The (110) surface plane of FePd2Au (space group P4/mmm, #123) (5.9 Å film) was studied in EAM (force field), where its surface energy equals 1.49 J/m2. Within PBEsol, the (100) surface plane of CsPbBr3 (space group Cmcm, #63) (8.9 Å film) is found to have a surface energy of 0.18 J/m2. Within MACE-MPA-0 (machine-learned potential), the (110) surface of La2Rh2Au (space group Cmmm) (11.4 Å film) is found to have a surface energy of 1.03 J/m2. Within SCAN+rVV10, the (10-11) surface plane of NbMo6 (space group R-3m, #166) (7.6 Å film) (remark: doubtful: it includes the strain energy of another functional's geometry) is found to have a surface energy of 3.58 J/m2. The (311) surface plane of Rh3Ga (space group Pm-3m, #221) (11.4 Å film) was studied in HSE06 (remark: doubtful: it includes the strain energy of another functional's geometry), where its surface energy equals 2.03 J/m2. Within r2SCAN+SOC, the (100) surface plane of YRh2Ga2 (space group P4/nmm, #129) (6.3 Å film) (remark: doubtful: it includes the strain energy of another functional's geometry) is found to have a surface energy of 1.52 J/m2. The (010) surface plane of CoCu5Al4 (space group C2/m, #12) (5.9 Å film) was studied in HSE06 (remark: doubtful: it includes the strain energy of another functional's geometry), where its surface energy equals 1.41 J/m2. The (11-20) surface of Ta2NbVN4 (space group P-6m2) (7.2 Å film) was studied in SevenNet-0 (machine-learned potential), where its surface energy equals 1.90 J/m2. The (001) surface plane of MgCo4Sn6 (space group I-42m, #121) (14.0 Å film) was studied in r2SCAN, where its surface energy equals 1.12 J/m2. The (110) surface plane of TiMo2Al (space group F-43m, #216) (6.6 Å film) was studied in vdW-DF-cx (remark: doubtful: it includes the strain energy of another functional's geometry), where its surface energy equals 2.58 J/m2. The (110) surface of MoMnFeAl (space group F-43m) (6.1 Å film) was studied in MACE-MPA-0 (machine-learned potential), where its surface energy equals 2.19 J/m2. Within HSE06, the (110) surface plane of CsKPdH2 (space group I4mm, #107) (6.0 Å film) is found to have a surface energy of 0.14 J/m2.